At the hybrid DFT (HSE06) level, K3F2Br [Immm] (+3% uniaxial strain along [100]) shows a lowest zone-center optical phonon frequency (negative if imaginary) of 45.75 cm^-1. At the PET-OMat-S (machine-learned potential) level, tetragonal Y3LaMg2 [P4/mmm] shows a maximum zone-centre phonon frequency ω_max of the modelled cell of 211.4 cm^-1 and an energy of mixing ΔE_mix (reference states: MgLa2 and MgY2, both in space group P4/mmm) of 4.502 meV/atom. At the hybrid DFT (HSE06) level, tetragonal GaTiZr4 [P4/mmm] shows a lowest zone-center optical phonon frequency (negative if imaginary) of 76.50 cm^-1. At the DFT (r2SCAN) level, Al7As2Sb5 [R3m] (+1% uniaxial strain along [11-20]) shows an E(ε) − E(0) of 0.769 meV/atom and a uniaxial tensile stress (negative in compression) of 0.891 GPa.